C$_8$H$_6$ClN$_3$O (P$\bar{1}$, no. 2) by r²SCAN+rVV10 → average volume of carbon atoms by Bader partitioning 9.2 Å³, average volume of hydrogen atoms by Bader partitioning 5.1 Å³, average volume of oxygen atoms by Bader partitioning 18.3 Å³, average volume of nitrogen atoms by Bader partitioning 12.8 Å³, average volume of chlorine atoms by Bader partitioning 31.2 Å³
Na$_2$MnTi$_2$Se$_6$ (C2/m, no. 12) by r2SCAN → formation energy relative to the convex hull 1 meV per atom, cohesive energy E$_c$ 3.98 eV per atom, theoretical density 4.39 g/cm3